hydroxylated α-quartz SiO2(0001) surface with a geminal silanol density of 9.7 OH/nm², etch step (*O)2Si(OH)2 + HCl(g) → (*O)2SiCl(OH) + H2O(g) (HCl replacing OH), 1.44 nm² slab cell by r2SCAN+rVV10 (remark: this method missed its lab check on barriers; the saddle may be that of another motion) → energy barrier from the adsorbed state 1.01 eV, energy of the TS referenced to the separated reactants 0.70 eV, backward barrier from the adsorbed product state 0.76 eV